Within r2SCAN+rVV10, monoclinic P2H4I3 in C2/c is found to have a P 3p contribution to N(EF) in states per eV per P atom of 0.045, a H 1s contribution to N(EF) in states per eV per H atom of 0.00 and an I 5p contribution to N(EF) in states per eV per I atom of 0.059.

Within r2SCAN, monoclinic Mg2Pd4Ag3 in C2/m is found to have a Pd 4d contribution to N(EF) in states per eV per Pd atom of 0.18 and an Ag 4d contribution to N(EF) in states per eV per Ag atom of 0.042.

Within r2SCAN, tetragonal La2Pd4GaAl3 in P-4m2 is found to have a La 5d contribution to N(EF) in states per eV per La atom of 1.02, a La 4f contribution to N(EF) in states per eV per La atom of 0.090, a Pd 4d contribution to N(EF) in states per eV per Pd atom of 0.22, a Ga 4s contribution to N(EF) in states per eV per Ga atom of 0.032, a Ga 4p contribution to N(EF) in states per eV per Ga atom of 0.67 and an Al 3p contribution to N(EF) in states per eV per Al atom of 0.77.

Within r2SCAN, monoclinic Cu2In2Sn in C2/c is found to have a Cu 3d contribution to N(EF) in states per eV per Cu atom of 0.074, an In 5s contribution to N(EF) in states per eV per In atom of 0.074, an In 5p contribution to N(EF) in states per eV per In atom of 0.29, a Sn 5s contribution to N(EF) in states per eV per Sn atom of 0.082 and a Sn 5p contribution to N(EF) in states per eV per Sn atom of 0.42.

orthorhombic ZrMoSi in Pnma was studied in r2SCAN, where its Zr 4d contribution to N(EF) in states per eV per Zr atom equals 0.49, its Mo 4d contribution to N(EF) in states per eV per Mo atom equals 0.61 and its Si 3p contribution to N(EF) in states per eV per Si atom equals 0.083.

Within r2SCAN, tetragonal VNi14Ga in P4/mmm is found to have a V 3d contribution to N(EF) in states per eV per V atom of 0.85, a Ni 3d contribution to N(EF) in states per eV per Ni atom of 1.08, a Ga 4s contribution to N(EF) in states per eV per Ga atom of 0.027 and a Ga 4p contribution to N(EF) in states per eV per Ga atom of 0.22.

Hf2ZnIn in P4/mmm was studied in r2SCAN, where its Hf 5d contribution to N(EF) in states per eV per Hf atom equals 1.32, its Zn 3d contribution to N(EF) in states per eV per Zn atom equals 0.030, its In 5s contribution to N(EF) in states per eV per In atom equals 0.012 and its In 5p contribution to N(EF) in states per eV per In atom equals 0.21.

Within r2SCAN, tetragonal Sr2IrPt3Ga4 in P-4m2 is found to have a Sr 4d contribution to N(EF) in states per eV per Sr atom of 0.33, an Ir 5d contribution to N(EF) in states per eV per Ir atom of 0.27, a Pt 5d contribution to N(EF) in states per eV per Pt atom of 0.20, a Ga 4s contribution to N(EF) in states per eV per Ga atom of 0.071 and a Ga 4p contribution to N(EF) in states per eV per Ga atom of 0.38.

Ag5Ga2Sn in Immm was studied in r2SCAN, where its Ag 4d contribution to N(EF) in states per eV per Ag atom equals 0.053, its Ga 4s contribution to N(EF) in states per eV per Ga atom equals 0.10, its Ga 4p contribution to N(EF) in states per eV per Ga atom equals 0.46, its Sn 5s contribution to N(EF) in states per eV per Sn atom equals 0.14 and its Sn 5p contribution to N(EF) in states per eV per Sn atom equals 0.34.

Within r2SCAN, Ti12Sn3Bi in Pmmm is found to have a Ti 3d contribution to N(EF) in states per eV per Ti atom of 0.90, a Sn 5s contribution to N(EF) in states per eV per Sn atom of 0.014, a Sn 5p contribution to N(EF) in states per eV per Sn atom of 0.12, a Bi 6s contribution to N(EF) in states per eV per Bi atom of 0.015 and a Bi 6p contribution to N(EF) in states per eV per Bi atom of 0.11.

Within r2SCAN, cubic RhPt7 in Fm-3m is found to have a Rh 4d contribution to N(EF) in states per eV per Rh atom of 1.93 and a Pt 5d contribution to N(EF) in states per eV per Pt atom of 1.25.

Within r2SCAN, orthorhombic Ti4Zn3Al in Pmmm is found to have a Ti 3d contribution to N(EF) in states per eV per Ti atom of 0.73, a Zn 3d contribution to N(EF) in states per eV per Zn atom of 0.013 and an Al 3p contribution to N(EF) in states per eV per Al atom of 0.21.

trigonal Ce5Cu19P12 in P31m was studied in r2SCAN, where its Ce 5d contribution to N(EF) in states per eV per Ce atom equals 0.22, its Ce 4f contribution to N(EF) in states per eV per Ce atom equals 2.31, its Cu 3d contribution to N(EF) in states per eV per Cu atom equals 0.079 and its P 3p contribution to N(EF) in states per eV per P atom equals 0.20.

Within r2SCAN, tetragonal CaLa2Au in P4mm is found to have a Ca 3d contribution to N(EF) in states per eV per Ca atom of 0.47, a La 5d contribution to N(EF) in states per eV per La atom of 1.09, a La 4f contribution to N(EF) in states per eV per La atom of 0.11 and an Au 5d contribution to N(EF) in states per eV per Au atom of 0.072.

Within r2SCAN, tetragonal Y5CoZn4 in P4/mmm is found to have an Y 4d contribution to N(EF) in states per eV per Y atom of 1.05, a Co 3d contribution to N(EF) in states per eV per Co atom of 0.21 and a Zn 3d contribution to N(EF) in states per eV per Zn atom of 0.019.

cubic K2AgPdF6 in Fm-3m was studied in r2SCAN, where its Ag 4d contribution to N(EF) in states per eV per Ag atom equals 0.26, its Pd 4d contribution to N(EF) in states per eV per Pd atom equals 0.51 and its F 2p contribution to N(EF) in states per eV per F atom equals 0.084.

Within r2SCAN, orthorhombic YMg5Pt in Cmcm is found to have an Y 4d contribution to N(EF) in states per eV per Y atom of 0.96 and a Pt 5d contribution to N(EF) in states per eV per Pt atom of 0.15.

Within r2SCAN, orthorhombic VCo6Al5 in Cmmm is found to have a V 3d contribution to N(EF) in states per eV per V atom of 0.76, a Co 3d contribution to N(EF) in states per eV per Co atom of 0.37 and an Al 3p contribution to N(EF) in states per eV per Al atom of 0.14.

Within r2SCAN, tetragonal Sr2Cu4AsP3 in P-4m2 is found to have a Sr 4d contribution to N(EF) in states per eV per Sr atom of 0.14, a Cu 3d contribution to N(EF) in states per eV per Cu atom of 0.21, an As 4s contribution to N(EF) in states per eV per As atom of 0.039, an As 4p contribution to N(EF) in states per eV per As atom of 0.45 and a P 3p contribution to N(EF) in states per eV per P atom of 0.48.

Within r2SCAN, monoclinic Ag6Au2Ga in C2/m is found to have an Ag 4d contribution to N(EF) in states per eV per Ag atom of 0.040, an Au 5d contribution to N(EF) in states per eV per Au atom of 0.090, a Ga 4s contribution to N(EF) in states per eV per Ga atom of 0.14 and a Ga 4p contribution to N(EF) in states per eV per Ga atom of 0.42.

rhombohedral HfTa2Nb2 in R-3m was studied in r2SCAN, where its Hf 5d contribution to N(EF) in states per eV per Hf atom equals 1.02, its Ta 5d contribution to N(EF) in states per eV per Ta atom equals 1.10 and its Nb 4d contribution to N(EF) in states per eV per Nb atom equals 1.27.

YSc2NiCu2Al3 in Amm2 was studied in r2SCAN, where its Y 4d contribution to N(EF) in states per eV per Y atom equals 0.96, its Sc 3d contribution to N(EF) in states per eV per Sc atom equals 1.03, its Ni 3d contribution to N(EF) in states per eV per Ni atom equals 0.43, its Cu 3d contribution to N(EF) in states per eV per Cu atom equals 0.12 and its Al 3p contribution to N(EF) in states per eV per Al atom equals 0.54.

Y15C19 in P4/mnc was studied in r2SCAN, where its Y 4d contribution to N(EF) in states per eV per Y atom equals 0.42 and its C 2p contribution to N(EF) in states per eV per C atom equals 0.098.

monoclinic Ru2Rh in C2/m was studied in r2SCAN, where its Ru 4d contribution to N(EF) in states per eV per Ru atom equals 0.87 and its Rh 4d contribution to N(EF) in states per eV per Rh atom equals 0.88.

orthorhombic TiTa2B4 in Immm was studied in r2SCAN, where its Ti 3d contribution to N(EF) in states per eV per Ti atom equals 0.35, its Ta 5d contribution to N(EF) in states per eV per Ta atom equals 0.32 and its B 2p contribution to N(EF) in states per eV per B atom equals 0.050.

tetragonal CaIr2GaP in P4/nmm was studied in r2SCAN, where its Ca 3d contribution to N(EF) in states per eV per Ca atom equals 0.27, its Ir 5d contribution to N(EF) in states per eV per Ir atom equals 0.38, its Ga 4s contribution to N(EF) in states per eV per Ga atom equals 0.046, its Ga 4p contribution to N(EF) in states per eV per Ga atom equals 0.43 and its P 3p contribution to N(EF) in states per eV per P atom equals 0.24.

monoclinic La2PdPtZn in P2_1/m was studied in r2SCAN, where its La 5d contribution to N(EF) in states per eV per La atom equals 0.87, its La 4f contribution to N(EF) in states per eV per La atom equals 0.096, its Pd 4d contribution to N(EF) in states per eV per Pd atom equals 0.11, its Pt 5d contribution to N(EF) in states per eV per Pt atom equals 0.12 and its Zn 3d contribution to N(EF) in states per eV per Zn atom equals 0.006.

cubic Ba3RhBi in Pm-3m was studied in r2SCAN+rVV10, where its Ba 5d contribution to N(EF) in states per eV per Ba atom equals 0.18, its Rh 4d contribution to N(EF) in states per eV per Rh atom equals 0.12, its Bi 6s contribution to N(EF) in states per eV per Bi atom equals 0.001 and its Bi 6p contribution to N(EF) in states per eV per Bi atom equals 0.050.

tetragonal Ti3RuCu2 in P4/mmm was studied in r2SCAN, where its Ti 3d contribution to N(EF) in states per eV per Ti atom equals 0.81, its Ru 4d contribution to N(EF) in states per eV per Ru atom equals 0.18 and its Cu 3d contribution to N(EF) in states per eV per Cu atom equals 0.13.

CaPd2Ge2 in P4/nmm was studied in r2SCAN, where its Ca 3d contribution to N(EF) in states per eV per Ca atom equals 0.36, its Pd 4d contribution to N(EF) in states per eV per Pd atom equals 0.29, its Ge 4s contribution to N(EF) in states per eV per Ge atom equals 0.060 and its Ge 4p contribution to N(EF) in states per eV per Ge atom equals 0.50.

Within r2SCAN, tetragonal MoIr in P4/mmm is found to have a Mo 4d contribution to N(EF) in states per eV per Mo atom of 0.50 and an Ir 5d contribution to N(EF) in states per eV per Ir atom of 0.30.

Within r2SCAN, EuPdZn in Pnma is found to have a Eu 5d contribution to N(EF) in states per eV per Eu atom of 0.60, a Eu 4f contribution to N(EF) in states per eV per Eu atom of 0.46, a Pd 4d contribution to N(EF) in states per eV per Pd atom of 0.13 and a Zn 3d contribution to N(EF) in states per eV per Zn atom of 0.006.